Compound & Symmetry & Case & Method & γ$_{surf}$ [J m⁻²] \\
\hline
GeSiC(0 1 0) surface & C2/m, no. 12 & 6.9 Å thick layer & PBE & 1.09 \\
half-Heusler HfNiSn(1 1 0) surface & - & 10.8 Å thick layer & PBE & 1.89 \\